Simulation summary

Task: estimate the harmonic transition-state theory on RPBE//rev-vdW-DF2 result for the dissociation of adsorbed CH<sub>3</sub>CH(CH<sub>3</sub>)OH into adsorbed CH<sub>3</sub>C(CH<sub>3</sub>)OH and H on Ru(0001) with 1.3 preadsorbed ethylbenzene molecules per nm² (1.59 nm² cell, PhEt: ethylbenzene) (remark: may be too fast, as any rise to the separated fragments isn't counted; the reactant is unbound in this method, so this means little).
Answer: lg(k<sub>fwd</sub>/s⁻¹) at 200 °C 1.9, lg(k<sub>fwd</sub>/s⁻¹) at 300 °C 3.7 and lg(k<sub>fwd</sub>/s⁻¹) at 400 °C 5.0

Q: What does harmonic transition-state theory on r²SCAN+rVV10//rev-vdW-DF2 give for the reaction Rh(hfac)(CO)2* → Rh(CO)2* + hfac* on Rh(111) precovered with 2.5 CH3 per nm² (1.57 nm² cell, hfac: hexafluoroacetylacetonate) (remark: the same calculation in rev-vdW-DF2 missed its lab check on clean surfaces' barriers; the barrier may be too high, as the path starts above the reactants' lowest state; the search may have missed a lower arrangement of the layer; the slab's lower magnetic state isn't used; may be too fast, as any rise to the separated fragments isn't counted)?
A: The lg(k<sub>fwd</sub>/s⁻¹) at 200 °C is 2.0, the lg(k<sub>fwd</sub>/s⁻¹) at 300 °C is 4.1, the lg(k<sub>fwd</sub>/s⁻¹) at 400 °C is 5.5 and the log10 of the reactive uptake coefficient at 300 °C, excluding site blocking by the layer is 0.0.

Q: What does harmonic transition-state theory on optB88-vdW//rev-vdW-DF2 give for CH<sub>3</sub>CH<sub>2</sub>I* dissociation to CH<sub>3</sub>CHI* + H* on Cl/Mo(110) with 8.9 Cl atoms/nm² (1.12 nm² surface supercell) (remark: the same calculation in rev-vdW-DF2 missed its lab check on clean surfaces' barriers; the layer rearranges into a higher form than its reference, and a lower one may exist)?
A: The lg(k<sub>fwd</sub>/s⁻¹) at 200 °C is -8.3, the lg(k<sub>fwd</sub>/s⁻¹) at 300 °C is -4.8, the lg(k<sub>fwd</sub>/s⁻¹) at 400 °C is -2.3, the base-10 logarithm of the per-site reverse rate constant in s⁻¹ at 300 °C and unit coverages is 9.2 and the log10 of the reactive uptake coefficient at 300 °C, excluding site blocking by the layer is -17.6.

Task: estimate the harmonic transition-state theory on rev-vdW-DF2 result for the H-elimination step cyclo[CCH<sub>2</sub>CH<sub>2</sub>CHCHCHCH<sub>2</sub>CH]* → cyclo[CCH<sub>2</sub>CH<sub>2</sub>CCHCH<sub>2</sub>CHCH]* + H* on an Ir(100) slab (remark: this method missed its lab check on barriers).
Answer: lg(k<sub>fwd</sub>/s⁻¹) at 200 °C 10.7, lg(k<sub>fwd</sub>/s⁻¹) at 300 °C 11.0, lg(k<sub>fwd</sub>/s⁻¹) at 400 °C 11.3 and base-10 logarithm of the per-site reverse rate constant in s⁻¹ at 300 °C and unit coverages 6.4